Calculated properties

According to PBEsol ΔSCF on r2SCAN+rVV10 geometries, an N atom (in C12H31MoN4; bonded to H, 2 C and Mo; donating an H bond to O) of reacted Mo(NtBu)2(NMe2)2 (turned into C12H31MoN4 (with H from the slab, on O)) on (2×1)-reconstructed Si(100) surface with one Si–OH and one Si–H per dimer, all Si–OH on the same side of the row (surface concentration Γ = 0.42 nm⁻²) (remark: its lab check passed, but had no case like this; the surface is metastable, as it has a lower form; other products may be lower) has a core-level N 1s binding energy (from the vacuum level of the adsorbate-free surface, calibrated to one measured line) of 404.45 eV. At the r2SCAN meta-GGA level, an In atom (bonded to 6 O; 3.70 Å from the defect) at interstitial H (charge -1; as a hydroxyl; nearest metals Zn at 2.5 Å, Zn at 2.7 Å, In at 2.7 Å, In at 3.0 Å and In at 3.0 Å) in amorphous In-Zn oxide (In:Zn = 2:1) (remark: not checked against measurements; a learned potential made the glass; the structure isn't a minimum in HSE06; it may ionize in a larger cell; metals trap two of the electrons, and in HSE06 such forms are almost never as stable as charge +1; includes a lasting rearrangement of the glass; without the cell's charged background, about 0.2 eV higher per unit of positive charge; with the core hole its sign may differ) shows an initial-state In 1s binding-energy shift (relative to its element's mean in the defect-free film) of -0.18 eV and an initial-state In 1s binding-energy shift (relative to the same atom without the defect) of 0.01 eV. At the ωB97M-V//r2SCAN+rVV10 level, the reaction Al(CH3COO)2* + F* + CH3COOH(g) → Al(CH3COO)3* + HF(g) at a top Al atom (originally bonded to 6 F) on α-AlF3(01-12) at its sixfold-coordinated site (1.92 nm² supercell) (remark: not checked against measurements; a state may be metastable) shows a reaction energy of the ligand's uptake of 0.10 eV. According to HSE06 hybrid DFT, a pair made of oxygen substituting for nitrogen and sulfur substituting for nitrogen (O_N–S_N) in 2H-AlN (charge +1, spin 1/2, about C1 symmetry, nucleus: Al with 4 N at 1.88 to 1.91 Å, 3.25 Å from the atom with the most spin) (remark: this charge is never the stable one; the isotropic part lacks core polarization) has an isotropic ²⁷Al hyperfine coupling a of 28.8 MHz and an axial ²⁷Al hyperfine coupling b (A∥ = a + 2b) of 1.50 MHz. At the r2SCAN meta-GGA level, a primary P recoil in GaP (F-43m) (individual trajectory, 144-atom cell, T = 0 K, struck atom bound to 4 Ga atoms and given 11.9 eV of kinetic energy, directed about 3° from [111] and 68° from the direction of a bonding partner, Ga atom 4.0 Å forward along the recoil axis at a lateral offset of 2.0 Å) (remark: not checked against measurements) shows an energy stored in the relaxed damage of 3.68 eV. According to r2SCAN on HSE06 geometries, iron substituting for gallium (Fe_Ga) in β-Ga2O3 (C2/m) (charge -1, spin 2, on the Ga site with 6 O at a mean 2.00 Å, about Cs symmetry, nucleus: O with 2 Ga at 1.80 to 1.89 Å and 1 Fe at 2.08 Å, 2.08 Å from the atom with the most spin, mean of 2 alike) has a quadrupole coupling eQVzz/h of ¹⁷O of -4.25 MHz and a net spin on the atom (in its Voronoi cell) of 0.057 electrons. According to r2SCAN meta-GGA, yttrium substituting for molybdenum (Y_Mo) in MoSi2 (I4/mmm) (chemical-potential range limited by precipitation of the pure elements or by vacancies forming spontaneously, without other compounds as competing phases) (remark: not checked against measurements; may not be converged with the cell's size) has a solution energy (Mo-rich, Y from bulk Y) of 3.89 eV and a solution energy (Si-rich, Y from bulk Y) of 2.48 eV. At the rev-vdW-DF2 level, the reaction MoH2Cp2* + O* → MoH2(cyclo[CCHCHCHCH])(Cp)* + OH* on Mo(110) precovered with 6.8 O per nm² (1.75 nm² cell) (remark: this method missed its lab check on clean surfaces' barriers; an adsorbate's ring lies on the surface, and has nearly left its metal) shows an activation barrier from the separately adsorbed reactants of 1.54 eV. According to DD-r2SCAN + one-dimensional multiphonon theory with HSE06 coupling, tungsten substituting for silicon (W_Si) in 3C-SiC (total magnetic moment 0 μB for q = +2 and 1 μB for q = +1) (remark: other routes probably dominate; such values missed their lab check badly, and real capture can be far faster) has a direct multiphonon capture cross-section at 300 K (hole capture at charge +1) of 1e-24 cm². According to ωB97M-V/SMD//B3LYP-D4, H2O2/HF-mediated oxidation of the Si-Si bond of SiH(OSiH3)(SiH3)-SiH3 (cluster model for native silicon oxide) in water (microsolvated by 3 additional waters, 1 M etchant with its components preassociated, oxidation via a stepwise route) (remark: this method missed its lab check) has a Gibbs energy of the reactant complex relative to the separated reactants (25 °C) of 27.9 kJ/mol, a Gibbs energy of the intermediate relative to the separated reactants (adduct, 25 °C) of 74.6 kJ/mol, a Gibbs energy of the second transition state relative to the separated reactants (Si-O forms, Si-Si breaks, O-O breaks and 2 H transfers, 25 °C) of 107.4 kJ/mol and a Gibbs energy of the product complex relative to the separated reactants (25 °C) of -504.0 kJ/mol. According to RPBE//rev-vdW-DF2, the NH3* + F* → NH2* + HF* step on the (110) surface of RuAl with mixed Al/Ru termination has an activation barrier from the separately adsorbed reactants of 1.24 eV. According to DD-PBE0 on HSE06 geometries, substitutional niobium (Nb_Ge) in Ge-I (at the measured lattice, charge -1, spin 1, about Td symmetry, nucleus: Ge with 3 Ge at 2.44 Å and 1 Nb at 2.53 Å, 2.53 Å from the atom with the most spin, mean of 4 alike) has a net spin on the atom (in its Voronoi cell) of 0.041 electrons. According to rev-vdW-DF2, the reaction CH3CH2OH* → CH2CH2OH* + H* on Ir(111) precovered with 1.9 (EtCp) per nm² (1.61 nm² cell) (remark: this method missed its lab check on clean surfaces' barriers) has an activation barrier from the adsorbed reactant of 0.86 eV and a reverse activation barrier from the separately adsorbed products of 0.84 eV. According to r2SCAN ΔSCF on r2SCAN+rVV10 geometries, a C atom (bonded to 3 H and Al; one of 4 alike) of intact adsorbed [AlMe2Cl]2 on α-cristobalite SiO2(101) with 4.9 Q³ silanols/nm² (surface concentration Γ = 0.61 nm⁻²) (remark: not checked against measurements; partly dissociated, with a bond stretched by over 18%) has a core-level C 1s binding-energy shift (relative to C bonded to 3 H and Al in gaseous [AlMe2Cl]2) of -0.70 eV, an initial-state part of the C 1s shift (relative to C bonded to 3 H and Al in gaseous [AlMe2Cl]2) of -0.23 eV and a final-state (screening) part of the C 1s shift (relative to C bonded to 3 H and Al in gaseous [AlMe2Cl]2) of -0.47 eV. At the PW6B95-D3(BJ) on a saddle from the learned potential OrbMol-v2 level, Cu(acac) + HCl → CuH(acac)Cl (oxidative addition, gas phase) (acac: acetylacetonate) (remark: not checked against measurements; DFT didn't confirm this saddle) shows a transition-state electronic energy relative to the separated reactants (triplet path) of 173.6 kJ/mol. At the G0W0@ωB97X-D3(BJ)//ωB97X-D3(BJ) level, gaseous GeH2Et (name: ethyldihydridogermanium) (remark: not checked against measurements) shows a binding energy of occupied level 13 (counted from the highest, with levels of like energy grouped) of 24.4 eV. According to harmonic transition-state theory on optB88-vdW//rev-vdW-DF2, HBr* → Br* + H* on the Si-terminated HfSi(210) surface (b < c < a setting) (remark: the same calculation in rev-vdW-DF2 missed its lab check on barriers; the saddle is mainly another motion than the bond's breaking) has a log10 of the forward rate constant in s⁻¹ (200 °C) of 12.8, a log10 of the forward rate constant in s⁻¹ (300 °C) of 12.9, a log10 of the forward rate constant in s⁻¹ (400 °C) of 12.9, a log10 of the backward rate constant in s⁻¹ (300 °C, per site at unit coverages) of 0.0 and a log10 of the reaction probability per collision from the gas (300 °C) of 0.0. At the r2SCAN+rVV10 level, Ti_4 on bare CoSi2(111) terminated by a Si-Co-Si trilayer (most stable structure that is 3D or stands on the surface) shows a shortest Ti-Ti distance within the cluster of 2.61 Å, a shortest distance to a surface Co atom of 2.29 Å, a net Bader charge on the cluster of 2.63 e, a net Hirshfeld spin moment on the cluster of 3.2 μB and an adhesion energy against the free cluster frozen in this shape (positive if bound) of 11.15 eV. At the HSE06+D3(BJ) level, a Mo vacancy near the interface of amorphous SiO2 on monolayer MoS2 (3.1 Å into the monolayer MoS2 from interface 2, at a site bonded to 6 S) (remark: one site in one model; the carrier is trapped on other atoms nearby) shows a net spin moment (charge state 0) of 2 μB, a shortest distance across the vacancy, S-S (charge state 0) of 2.05 Å and a largest Hirshfeld spin of one atom, on Mo (charge state 0) of 0.59 μB. At the HISS level, O interstitial near the amorphous Al2O3/amorphous InGaZnO4 interface (5.0 Å inside a-Al2O3 from interface 2, coordinated by 1 O (q = +2) or 3 Al (q = -2), EF = EV of a-InGaZnO4, O2 molecule reference) (remark: one site in one model; its depth differs with its charge; not checked against measurements) shows a formation energy (charge +1) of -0.69 eV and a formation energy (charge -2) of 5.99 eV. At the PBEsol ΔSCF on r2SCAN geometries level, Ca on Ga's site next to P on N's site in wurtzite GaN (P63mc) (charge +1, atom: Ga with 3 N at 1.86 to 2.09 Å and 1 P at 2.16 Å, 2.2 Å from the defect) (remark: such values missed their lab check, which had only other elements) shows a core-level Ga 2p binding-energy shift (relative to the perfect crystal) of 0.90 eV. According to HSE06 hybrid DFT, oxygen-vacancy–fluorine complex near the interface of an amorphous HfO2 film on amorphous SiO2 (in the amorphous HfO2, 2.7 Å away from interface 1) (remark: one site in one model; includes a wider rearrangement of the stack; not checked against measurements) has a binding energy (positive if bound) relative to a free F atom (Fermi level at the CBM of amorphous HfO2) of 6.94 eV. At the r2SCAN+rVV10 level, the ligand transfer F* + Al(CH3)3 → CH3* + AlF(CH3)2, which hands CH3 to a top La atom (originally bonded to 9 F; already with 1 CH3 in place of as many F) on LaF3 (0001) surface (1.33 nm² supercell) (remark: the ligand ends on another atom) shows a C-La distance in the product between the atoms that were meant to bond of 3.77 Å. According to HSE06 hybrid DFT, N on O's site near the interface of amorphous Al2O3 on amorphous InGa3Zn2O8 (6.3 Å into the amorphous InGa3Zn2O8 from interface 1, at a site bonded to 1 Ga + 2 In + 1 Zn) (remark: one site in one model; includes a wider rearrangement of the stack; a lower state of another sort isn't counted; not converged with the cell's size; an unsure charge correction; this method missed its lab check) has an effective correlation energy U (charge +4) of -0.08 eV. At the rev-vdW-DF2 level, an ordered monolayer of the thiol C4H10S (R-SH → RS* + ½ H2, R = butyl) on unmodified palladium (111) (surface density 4.36 molecules per nm², 2 in each cell) (remark: r2SCAN+rVV10's magnetism here may be an artefact) shows a number of gauche bonds in the tails of 0 per cell, a mean number of bonds to the surface of 3 per molecule and a mean bond length from the molecule's S to the surface's Pd of 2.45 Å. At the r2SCAN+rVV10 level, beryllium-doped Hf0.5Zr0.5O2 in the polar Pca2_1 phase, Be on 3.12% of cation sites with compensating V_O on 1.56% of O sites ((111) film, +2% biaxial strain, Zr16Hf15BeO63 SQS cell, homogeneous polarization switching via Pbcm with O crossing the cation planes) shows a volume per cation site (at the transition state) of 33.77 Å³ and a computed band gap (at the transition state) of 3.99 eV. At the G0W0@ωB97X-D3(BJ)//ωB97X-D3(BJ) level, gaseous SeO2(OH)2 (name: dihydroxodioxoselenium) shows a binding energy of occupied level 1 (counted from the highest, with levels of like energy grouped) of 12.4 eV, a binding energy of occupied level 2 (counted from the highest, with levels of like energy grouped) of 12.7 eV, a binding energy of occupied level 3 (counted from the highest, with levels of like energy grouped) of 13.1 eV, a binding energy of occupied level 4 (counted from the highest, with levels of like energy grouped) of 13.9 eV, a binding energy of occupied level 5 (counted from the highest, with levels of like energy grouped) of 14.6 eV and a binding energy of occupied level 6 (counted from the highest, with levels of like energy grouped) of 15.2 eV. At the r2SCAN+rVV10 with HSE06 band edges level, rhodium substituting for molybdenum (Rh_Mo) in 2H-MoSe2 (P63/mmc) (remark: a further charge may be stable) shows a highest stable charge of 1 e and a lowest stable charge of -1 e. At the r2SCAN meta-GGA level, a self-supporting film (orientation (110), thickness 1.19 nm) of ZrSi2 (Cmcm) (20-atomic-layer slab with two Si-terminated surfaces, each cleaved 0.37 Å above the underlying Si layer) shows a relaxed interlayer spacing (layers 1 and 2 from the top) of 0.333 Å, a relaxed interlayer spacing (layers 2 and 3 from the top) of 1.014 Å and a relaxed interlayer spacing (layers 3 and 4 from the top) of 0.331 Å. According to r2SCAN+rVV10, Mg and W co-doped wurtzite GaN (12.5% and 4.17% of cation sites, respectively) (relaxed lattice parameters and positions (zero stress), one Ga40Mg6W2N48 SQS, no configurational averaging) (remark: not checked against measurements) has a longitudinal sound speed along c at open circuit of 7.52 km/s. At the DFT (PBEsol) level, wurtzite Zn0.67Mg0.33O with Ge on 4.17% of the cation sites and compensating vacancies on 4.17% of the cation sites (stress-free, one quasi-random Zn28Mg16Ge2O48 cell, uniform polarization reversal through the layered hexagonal structure) (remark: not checked against measurements) shows a switching barrier of 30.6 meV per formula unit, an energy of the reversed state relative to the start, with the dopants left in place of -2.9 meV per formula unit and a spontaneous polarization (half the charge switched along c) of 79.3 μC/cm². According to r2SCAN meta-GGA, a Ga atom (bonded to 5 O; to 4 O without the defect; 2.40 Å from the defect) at interstitial H (charge -1; as a hydroxyl; nearest metals Ga at 2.4 Å, Zn at 2.7 Å, Ga at 2.7 Å, Ga at 3.0 Å and Zn at 3.1 Å) in amorphous Ga-Zn oxide (Ga:Zn = 2:1) (remark: not checked against measurements; a learned potential made the glass; metals trap two of the electrons; without the cell's charged background, about 0.2 eV higher per unit of positive charge; with the core hole its sign may differ) has an initial-state Ga 1s binding-energy shift (relative to its element's mean in the defect-free film) of -0.58 eV and an initial-state Ga 1s binding-energy shift (relative to the same atom without the defect) of -0.55 eV.